Computed values

When CuIr (R3̄m, #166) is calculated with revTPSS (remark: doubtful: it includes the strain energy of another functional's geometry), the ΔE relative to P1̄ is -398.3 meV atom⁻¹. We ran MACE-MPA-0 (machine-learned potential) on Ba2LaRuO6 (C2/m) and found that its ΔE relative to P1̄ is 0.00 meV atom⁻¹. When Al₂O₅Si (Cmcm, #63) is calculated with GGA-PBEsol, the ΔE relative to P1̄ is 79.07 meV atom⁻¹. We ran LDA on η2-AlCu (C2/m) (remark: doubtful: it includes the strain energy of another functional's geometry) and found that its ΔE relative to P1̄ is 0.60 meV atom⁻¹.